We ran r²SCAN on the (11-20) facet of rhombohedral C1 Ge5 Si4 (R3m) (3.8 Å slab) and found that its calculated smallest direct gap is 0.314 eV. When NiSe4S2F2 (Cm) is calculated with DFT-LDA, the energy of mixing from NiS6F2 and NiSe6F2 in the P-1 structure is 27.14 meV/atom. When hexagonal lanthanum chloride (P6₃/m) is calculated with GGA-PBEsol, the formation energy is -2.50 eV/atom. In the lab, it shows a formation enthalpy of -1071 kJ/mol (hexagonal). We ran GW (G₀W₀@r2SCAN) on Ba2MgH6 (Fm-3m) and found that its calculated widest gap near the Fermi level is 4.109 eV and its calculated gap between filled and empty levels is 4.109 eV. We ran r²SCAN on Li substituting for Pd in B2 MnPd (Pm-3m) (1 in 16) and found that its density of states within about 0.4 eV of the Fermi level is 0.483 states/eV per atom, its net spin moment of the cell is 0.000 μB and its largest spin moment on one atom is 4.295 μB. When the neutral Na vacancy (11-fold site) in rhombohedral As2 Ba1 Na4 (R-3m) (relative to the pure elements, supercell of 28 atoms) is calculated with GGA-PBEsol, the formation energy is 0.88 eV. We ran HSE on a N atom occupying an O lattice site (site 3 of 3) in a sheet of Np1 O5 Se1 (N doping level: 10%) and found that its calculated gap between filled and empty levels is 3.017 eV, its net spin moment of the cell is 1 μB and its largest spin moment on one atom is 0.751 μB. We ran GGA-PBEsol on an Al atom occupying a Zn lattice site (site 1 of 2) in tetragonal ordered Mg₀.₂Zn₀.₈Te (I-4m2) (sublattice concentration 1/12) and found that its substitution energy is 1.27 eV. When tetragonal ordered Zn₂PBr₀.₅Cl₀.₅ (I-4) is calculated with HSE, the volume is 23.3 Å³/atom. We ran r²SCAN on a Sn atom occupying a Ge lattice site in cubic Co7 Ge6 Ti4 (Im-3m) (sublattice concentration 1/12) and found that its substitution energy is 1.22 eV. We ran r2SCAN+rVV10 on an atomically thin sheet of monoclinic ordered GeSb₂S₀.₅Te₃.₅ (Pm) (1L) (remark: doubtful) and found that its electron affinity is 4.98 eV. When the (001) surface of BaTeO4 (P21/c) (6.8 Å film) is calculated with GGA-PBEsol, the electron affinity is 2.95 eV. When a Ru atom occupying a Co lattice site (site 3 of 4) in rhombohedral Co4 Rh3 (R3m) (Ru doping level: 25%) is calculated with r²SCAN, the lattice constant a is 2.642 Å, the lattice constant c is 44.59 Å, the mean distance from the doped site to its 12 nearest neighbours is 2.622 Å and the change in volume per atom is 3.539 %. We ran HSE on the (11-20) surface of B5SbAs4 (R3m) (5.2 Å film) (remark: doubtful) and found that its work function is 5.62 eV. We ran r²SCAN on the (001) facet of tetragonal Rh2 Ta1 (I4₁/amd) (12.0 Å slab) and found that its work function is 4.80 eV. We ran PBEsol+D3(BJ) on the (001) surface of β-CsBiS2 (P21/c) (10.8 Å film) and found that its ionization energy is 4.20 eV.